First-principles data

ωB97M-V//r²SCAN+rVV10 run on ZrF4 in the amorphous phase, reaction Zr* + 4 F* + SiBr4(g) → Zr vacancy + ZrF3Br(g) + SiFBr3(g) at a top Zr atom (originally bonded to 6 F), 1.39 nm² cell (remark: r2SCAN+rVV10 missed its lab check on which materials etch; one site of one small amorphous model) finished: overall ΔE per removed atom = 2.65 eV
HSE06-D3(BJ)//r²SCAN+rVV10 run on GaF3(s) (R-3c), etch reaction GaF3(s) + THF(g) → GaF3(THF)(g) (remark: only r2SCAN+rVV10 has a lab check's verdict) finished: overall ΔE per removed atom = 1.16 eV
rev-vdW-DF2//r²SCAN+rVV10 run on fluorinated (110)-oriented rutile SnO2 with a surface fluorine concentration of 9.3 atoms nm⁻², reaction Sn* + 4 F* + 3 Hdmae(g) → Sn vacancy + SnF(dmae)3(g) + 3 HF(g) (dmae = 2-dimethylaminoethoxide) at a top Sn atom (originally bonded to 5 O and 1 F), 1.29 nm² cell (remark: r2SCAN+rVV10 missed its lab check on which materials etch; sensitive to the slab's thickness) finished: overall ΔE per removed atom = 4.04 eV
ωB97M-V//r²SCAN+rVV10 run on SnF4(s) (I4/mmm), etch reaction SnF4(s) + 2 CH3COOH(g) → SnF2(CH3COO)2(g) + 2 HF(g) (remark: only r2SCAN+rVV10 has a lab check's verdict) finished: overall ΔE per removed atom = 1.28 eV